First-principles data

## SnO₂ (rutile, P4₂/mnm, clean (110) surface), reaction Sn(OiPr)2* + iPrOH(g) → Sn(OiPr)3* + H* (on O) at a top Sn atom (originally bonded to 5 O), in-plane supercell area: 1.29 nm2
rev-vdW-DF2//r²SCAN+rVV10 results
remark: not checked against measurements; a state may be metastable; sensitive to the slab's thickness
ΔE of ligand uptake: -0.71 eV

## (111) surface of BaF₂, reaction BaCl* + F* + SiCl4(g) → BaCl2* + SiFCl3(g) at a top Ba atom (originally bonded to 7 F), in-plane supercell area: 1.48 nm2
rev-vdW-DF2//r²SCAN+rVV10 results
remark: not checked against measurements
ΔE of ligand uptake: -0.61 eV

## clean (111) surface of bixbyite Sc₂O₃, reaction Sc(OCH3)* + CH3OH(g) → Sc(OCH3)2* + H* (on O) at a top Sc atom (originally bonded to 5 O), in-plane supercell area: 1.67 nm2
RPBE//r²SCAN+rVV10 results
remark: not checked against measurements; a state may be metastable
ΔE of ligand uptake: -0.60 eV

## MnCl2(10-14), reaction Mn* + CH3CN(g) → Mn(CH3CN)* at a top Mn atom (originally bonded to 5 Cl), 1.58 nm² cell
RPBE//r²SCAN+rVV10 results
remark: not checked against measurements
ΔE of ligand uptake: -0.34 eV